With HISS+SOC, we obtain for TiGeSi (space group P4/mmm) a D(E) averaged from about 0.2 eV below to about 0.2 eV above E$_{F}$ of 0.459 states/eV per atom.

With HISS, we obtain for SrPd3Au2 (space group P6/mmm) a D(E) averaged from about 0.2 eV below to about 0.2 eV above E$_{F}$ of 0.238 states/eV per atom.

Calculations on InNbCu$_{4}$ (space group F$\bar{4}$3m) with WC yield a D(E) averaged from about 0.2 eV below to about 0.2 eV above E$_{F}$ of 0.713 states/eV per atom, a spin polarization around the Fermi energy of 52.71 % and a largest single-site spin moment (m$_{max}$) of 1.009 μB.

Calculations on PdAu$_{2}$In (space group Fm$\bar{3}$m) with r²SCAN-L yield a D(E) averaged from about 0.2 eV below to about 0.2 eV above E$_{F}$ of 0.341 states/eV per atom, an average Fermi velocity of 11.27 10⁵ m/s and a ΔE relative to P4/mmm of 55.50 meV per atom.

Calculations on NbWAsP (space group Imm2) with LDA (VWN) yield a D(E) averaged from about 0.2 eV below to about 0.2 eV above E$_{F}$ of 0.434 states/eV per atom and an average Fermi velocity of 4.520 10⁵ m/s.

With HSE06 hybrid DFT, we obtain for PdNb2Se6 (space group C2/m) (on the lattice of PdNb2S6) a D(E) averaged from about 0.2 eV below to about 0.2 eV above E$_{F}$ of 0.133 states/eV per atom.

With AM05, we obtain for LiIr (space group P$\bar{6}$m2) a D(E) averaged from about 0.2 eV below to about 0.2 eV above E$_{F}$ of 0.640 states/eV per atom, a polarization-averaged intraband plasma energy of 7.077 eV, an in-plane Drude plasma frequency of 8.660 eV, a bare c-axis plasma frequency ω$_{p}$,c of 0.513 eV, a directionally averaged resistivity–mean free path product of 7.961 10⁻¹⁶ Ω m² and a (ρλ)_ab of 5.323 10⁻¹⁶ Ω m².

With TM, we obtain for Ca2AuNi2 (space group Immm) a D(E) averaged from about 0.2 eV below to about 0.2 eV above E$_{F}$ of 0.511 states/eV per atom.

With HSE06 hybrid DFT, we obtain for LaAlSi (space group P-6m2) (on the lattice of LaAlGe) a D(E) averaged from about 0.2 eV below to about 0.2 eV above E$_{F}$ of 0.166 states/eV per atom.

Calculations on LaZr$_{3}$N$_{4}$ (space group Pm$\bar{3}$m) with HSE06 hybrid DFT yield a D(E) averaged from about 0.2 eV below to about 0.2 eV above E$_{F}$ of 0.240 states/eV per atom.

With HSE06 hybrid DFT, we obtain for Li$_{5}$AgCu$_{4}$ (space group Cmmm) a D(E) averaged from about 0.2 eV below to about 0.2 eV above E$_{F}$ of 0.269 states/eV per atom.

Calculations on ZrFe5 (space group F-43m) (at 5 GPa) with r²SCAN+rVV10 yield a D(E) averaged from about 0.2 eV below to about 0.2 eV above E$_{F}$ of 0.372 states/eV per atom, a spin polarization around the Fermi energy of -33.53 % and a largest single-site spin moment (m$_{max}$) of 3.041 μB.

With r²SCAN+SOC, we obtain for ZnRu$_{2}$B$_{2}$ (space group P4/mbm) a D(E) averaged from about 0.2 eV below to about 0.2 eV above E$_{F}$ of 0.353 states/eV per atom.

With HSE06 hybrid DFT, we obtain for SrSnC (space group P4/nmm) (using the SrSnN cell parameters) a D(E) averaged from about 0.2 eV below to about 0.2 eV above E$_{F}$ of 0.228 states/eV per atom.

With DFT (PBEsol), we obtain for Nb$_{4}$C$_{3}$N (space group Cmmm) (using the Hf$_{4}$C$_{3}$N cell parameters) a D(E) averaged from about 0.2 eV below to about 0.2 eV above E$_{F}$ of 0.309 states/eV per atom.

With DFT (PBEsol), we obtain for V$_{2}$MoCr (space group F$\bar{4}$3m) ((001) in-plane biaxial strain of -1.5%) a D(E) averaged from about 0.2 eV below to about 0.2 eV above E$_{F}$ of 0.828 states/eV per atom, an average Fermi velocity of 5.153 10⁵ m/s, an E$_{strain}$ of 7.926 meV per atom and a mean in-plane stress (negative in compression) of -6.807 GPa.

With r2SCAN meta-GGA, we obtain for HfSb2 (space group I4/mmm) a D(E) averaged from about 0.2 eV below to about 0.2 eV above E$_{F}$ of 0.399 states/eV per atom, an average Fermi velocity of 8.729 10⁵ m/s, a polarization-averaged intraband plasma energy of 6.647 eV, an in-plane Drude plasma frequency of 6.514 eV, a bare c-axis plasma frequency ω$_{p}$,c of 6.904 eV and a directionally averaged resistivity–mean free path product of 11.74 10⁻¹⁶ Ω m².

With DFT (PBEsol), we obtain for Hf$_{2}$NbSi (space group P4/mmm) (using the Hf$_{2}$NbGa cell parameters) a D(E) averaged from about 0.2 eV below to about 0.2 eV above E$_{F}$ of 0.759 states/eV per atom, an average Fermi velocity of 3.408 10⁵ m/s, a polarization-averaged intraband plasma energy of 4.203 eV, an in-plane Drude plasma frequency of 4.592 eV, a bare c-axis plasma frequency ω$_{p}$,c of 3.289 eV and a directionally averaged resistivity–mean free path product of 11.85 10⁻¹⁶ Ω m².

Calculations on Ti$_{3}$NbC$_{2}$N$_{2}$ (space group Pmm2) with DFT (PBEsol) yield a D(E) averaged from about 0.2 eV below to about 0.2 eV above E$_{F}$ of 0.683 states/eV per atom, a spin polarization around the Fermi energy of 12.63 % and a largest single-site spin moment (m$_{max}$) of 0.164 μB.

Calculations on Ti$_{2}$Pt$_{2}$NiCuAl$_{2}$ (space group P$\bar{4}$m2) ([001] axis strained uniaxially by -2%) with HSEsol yield a D(E) averaged from about 0.2 eV below to about 0.2 eV above E$_{F}$ of 0.379 states/eV per atom, an E$_{strain}$ of 0.830 meV per atom and a tension-positive uniaxial stress of -0.601 GPa.

With DFT (PBEsol), we obtain for VCu$_{7}$ (space group Fm$\bar{3}$m) a D(E) averaged from about 0.2 eV below to about 0.2 eV above E$_{F}$ of 0.644 states/eV per atom, a spin polarization around the Fermi energy of 25.35 %, a Voigt–Reuss–Hill shear modulus of 49.73 GPa, an isotropic Young's modulus in the Voigt–Reuss–Hill (VRH) scheme of 135.1 GPa, a second-order elastic constant C$_{11}$ of 189.6 GPa and a second-order elastic constant C$_{12}$ of 144.2 GPa.

Calculations on orthorhombic NiGe with r²SCAN+SOC yield a D(E) averaged from about 0.2 eV below to about 0.2 eV above E$_{F}$ of 0.306 states/eV per atom.

With HSE12s, we obtain for NbTi2RuN4 (space group P3m1) a D(E) averaged from about 0.2 eV below to about 0.2 eV above E$_{F}$ of 0.386 states/eV per atom.

Calculations on RbMoSeO$_{6}$ (space group P312) ([11$\bar{2}$0] axis strained uniaxially by +3%) with AM05+U yield a D(E) averaged from about 0.2 eV below to about 0.2 eV above E$_{F}$ of 0.194 states/eV per atom.